With r²SCAN+rVV10, we obtain for C$_6$H$_7$BrO$_3$ (P2$_1$2$_1$2$_1$) an electrons per atom (filled shells, C 2p) of 2.6, a band centre from the valence band top (filled shells, C 2p) of -4.94 eV, an electrons per atom (filled shells, H 1s) of 0.6, a band centre from the valence band top (filled shells, H 1s) of -5.60 eV, an electrons per atom (filled shells, O 2p) of 4.6 and a band centre from the valence band top (filled shells, O 2p) of -3.60 eV.